DFT results

a single Fe adatom at a B step (with a triangular microfacet) of Ir(111) by transition-state theory on RPBE with r2SCAN+rVV10's prefactor (remark: the same calculation in r2SCAN+rVV10 missed its lab check on barriers) -> hop frequency per pathway for crossing the descending step at 25 °C 650000 s⁻¹, hop frequency per pathway for crossing the descending step at 100 °C 1.4e+07 s⁻¹, hop frequency per pathway for crossing the descending step at 250 °C 4.5e+08 s⁻¹, hop frequency per pathway for crossing the descending step at 400 °C 3.1e+09 s⁻¹
indium gallium zinc oxide (ZnInGaO₄) [R3m], Ca_Zn center, ordered host, defect in charge state 0 by r2SCAN + T-matrix (remark: not checked against measurements; the real, disordered material conducts heat much less well) -> lowest phonon scattering resonance frequency (sharp or broad) from phase-shift analysis 4.4 THz